Computed values

Formula	Space group	Method	RPA reaction energy for release of solid Se [eV per Se atom]
orthorhombic KTlSe3	Cmc2_1, No. 36	the RPA on a reaction (on r2SCAN's orbitals)	0.06